## Co2Ge (Pnma), (100) surface, 9.9 Å film
r2SCAN+rVV10 results
WF: 4.62 eV

## MoP$_{2}$ (molybdenum diphosphide) (Cmc2$_{1}$)
optB88-vdW results
mean density of states in a window of roughly ±0.4 eV centred on E$_{F}$: 0.180 states/eV per atom

## GaPd$_{2}$CaGe (100) (P4/nmm), t$_{film}$ = 6.2 Å
r2SCAN meta-GGA results
mean density of states in a window of roughly ±0.2 eV centred on E$_{F}$: 0.651 states/eV per atom

## ordered Ba$_{0.5}$Sr$_{1.5}$CuSi$_{2}$O$_{7}$ (Cm)
DFT (PBEsol) results
Hill shear modulus: 39.82 GPa
E$_{Hill}$: 104.4 GPa
max. Γ phonon freq. (computed cell): 987.7 cm^-1
largest local magnetic moment (spin contribution): 0.619 μ_B
energy relative to the composition-weighted average of Ba$_{2}$CuSi$_{2}$O$_{7}$ and Sr$_{2}$CuSi$_{2}$O$_{7}$ in their P-421m forms: -0.540 meV/atom
Poisson's ratio ν$_{H}$ in the Hill approximation: 0.311

## Ni$_{2}$RhTe$_{6}$ (P-31m)
r2SCAN+rVV10 results
mean atomic volume: 23.2 Å³ per atom

## Ti$_{4}$C$_{3}$Ge MAX phase
HSE06 hybrid DFT results
mean density of states in a window of roughly ±0.4 eV centred on E$_{F}$: 0.228 states/eV per atom

## Al$_{4}$CoIr$_{2}$ (0001) (R-3m), t$_{film}$ = 19.9 Å
DFT (PBEsol) results
surface energy: 1.64 J m⁻²

## ordered Cd$_{2}$Sn$_{2.5}$Ge$_{0.5}$O$_{8}$ (P-1), neutral V$_{\mathrm{O}}$ (site 5 of 8), relative to the pure elements, supercell of 26 atoms
HSE06 hybrid DFT results
formation energy E$_{f}$: 2.85 eV

## Al$_{7}$Ti$_{6}$ (R-3m), neutral Al$_{\mathrm{Ti}}$ (16-fold site), 52-atom simulation cell, Ti-rich chemical potentials
DFT-LDA results
remark: doubtful: it includes the strain energy of another functional's geometry
formation energy E$_{f}$: 1.92 eV

## CaAu2GaAl (I-4m2), (100) surface, 6.2 Å film
DFT (PBEsol) results
surface energy: 1.07 J m⁻²

## GaBa$_{2}$AsP (Pmmn), neutral As$_{\mathrm{i}}$, relative to the pure elements, supercell of 30 atoms
HSE06 hybrid DFT results
remark: doubtful: it includes the strain energy of another functional's geometry
formation energy E$_{f}$: 0.36 eV

## ZnPt$_{2}$Fe (P4/mmm)
SevenNet-0 (machine-learned potential) results
mean atomic volume: 14.5 Å³ per atom

## monoclinic cobalt monogermanide
DFT (PBEsol) results
mean atomic volume: 12.8 Å³ per atom

## RhSbS3 (P21/m), sheet, 2 layers
r2SCAN+D3(BJ) results
VBM depth below vacuum: 5.07 eV

## Al$_{5}$Ni$_{2}$Nb (C2/m), Co$_{\mathrm{Ni}}$, 1 of 8 replaced
DFT (PBEsol) results
mean density of states in a window of roughly ±0.4 eV centred on E$_{F}$: 0.326 states/eV per atom

## AuNiBaP (P4/nmm)
r2SCAN meta-GGA results
enthalpy of formation: -0.80 eV/atom

## OsFrF$_{6}$ (R-3)
DFT (PBEsol) results
remark: without LO-TO splitting
highest optical phonon frequency at Γ: 661 cm^-1

## TiFeP (P-62m), (10-10) surface, 15.3 Å film
r2SCAN meta-GGA results
remark: doubtful
mean density of states in a window of roughly ±0.2 eV centred on E$_{F}$: 0.548 states/eV per atom
spin polarization near the Fermi level: -7.38 %
largest local magnetic moment (spin contribution): 2.696 μ_B

## ordered Na$_{2}$Cd$_{0.5}$Hg$_{0.5}$SnSe$_{4}$ (P-42m)
HSE06 hybrid DFT results
density: 5.119 g/cm3
⟨d$_{NN}$⟩: 2.738 angstrom
cell length a: 7.742 angstrom
c lattice constant: 6.896 angstrom
mean nearest-neighbour (NN) distance of mercury for a coordination number of 4: 2.725 angstrom
mean nearest-neighbour (NN) distance of cadmium for a coordination number of 4: 2.709 angstrom

## ordered MoGe$_{0.5}$Si$_{1.5}$ (P4mm)
r2SCAN meta-GGA results
mean density of states in a window of roughly ±0.2 eV centred on E$_{F}$: 0.075 states/eV per atom

## L21 InPd$_{2}$Gd (110), t$_{film}$ = 4.8 Å
PBEsol+SOC results
WF: 3.17 eV

## IrRh (Pmmn), (001) surface, 10.8 Å film
PBEsol+DMFT results
largest lasting magnetic moment of any d shell in the paramagnetic regime: 0.163 μ_B
instantaneous d-shell moment (maximum over sites): 1.306 μ_B
m*/m$_{band}$: 1.148

## GaFeGe (010) (Fddd), t$_{film}$ = 8.5 Å
HSE06 hybrid DFT results
remark: doubtful: it includes the strain energy of another functional's geometry
surface energy: 0.83 J m⁻²

## MnCuSrTe$_{3}$ (010) (P2$_{1}$/m), t$_{film}$ = 6.2 Å
r2SCAN meta-GGA results
⟨d$_{NN}$⟩: 2.723 angstrom
distance between the top and bottom atomic planes of the slab: 5.110 angstrom
minimum atomic pair distance r$_{min}$: 2.527 angstrom

## ordered LiAl$_{0.5}$Ga$_{0.5}$Te$_{1.25}$Se$_{0.75}$ (P1)
MS1 results
remark: doubtful: it includes the strain energy of another functional's geometry
energy relative to the composition-weighted average of Li$_{2}$AlGaTe$_{4}$ and Li$_{2}$AlGaSe$_{4}$ in their Pc forms: 8.222 meV/atom

## Pb$_{2}$FeLiO$_{6}$ (R3), neutral V$_{\mathrm{Li}}$, supercell size: 40 atoms
r2SCAN meta-GGA results
average displacement of first-nearest-neighbor atoms away from the defect site: 0.096 angstrom
displacement d$_{max}$ of the most displaced host atom: 0.187 angstrom

## Zn6S5Se (P31m)
HSE06 hybrid DFT results
cell length a: 6.695 angstrom
c lattice constant: 6.332 angstrom
density: 4.266 g/cm3
⟨d$_{NN}$⟩: 2.358 angstrom
minimum atomic pair distance r$_{min}$: 2.342 angstrom

## MgRuNiAl (F-43m), (110) surface, 8.4 Å film
r2SCAN+rVV10 results
WF: 4.40 eV

## Hf3ZnO (Cmcm), (110) surface, 9.6 Å film
DFT (PBEsol) results
calculated electronic band gap: 0.00 eV

## Pt2Al (Pnma)
r2SCAN meta-GGA results
cell length a: 5.416 angstrom
cell parameter along the b axis: 4.077 angstrom
c lattice constant: 7.930 angstrom

## Ru (ruthenium), Ta$_{\mathrm{Ru}}$, 1 of 36 replaced
r2SCAN meta-GGA results
mean density of states in a window of roughly ±0.4 eV centred on E$_{F}$: 0.791 states/eV per atom

## Sn$_{3}$ZnMg$_{4}$ (110) (P4/mmm), t$_{film}$ = 9.1 Å
PET-OMAD-S (machine-learned potential) results
surface energy: 0.56 J m⁻²